an O vacancy with added 2 H near the interface of monoclinic HfO2(001) on amorphous SiO2, 5.9 Å into the monoclinic HfO2 from interface 1 / TASK (remark: one site in one model; a metastable level in HSE06; the passivant doesn't stay bonded at the defect; the same calculation in HSE06 missed its lab check) / Fermi level above the monoclinic HfO2 VBM at which charge states +4 and +3 have equal formation energy 3.15 eV